{"formula": "monoclinic Tl2CS3", "sg": "#15", "xc": "r2SCAN+rVV10", "principal EFG component Vzz at the Tl site [×10²¹ V/m²]": -10.2, "η of the EFG at Tl": 0.70, "principal EFG component Vzz at the C site [×10²¹ V/m²]": 2.53, "η of the EFG at C": 0.08}